DFT results

MACE-MPA-0 (machine-learned potential) run on Sn₄S₂OSe₃Te₂ in Pm (remark: doubtful: it includes the strain energy of another functional's geometry) finished: energy of mixing from Sn4S3Se3Te2 and Sn4O3Se3Te2 in the Pm structure = 18.01 meV/atom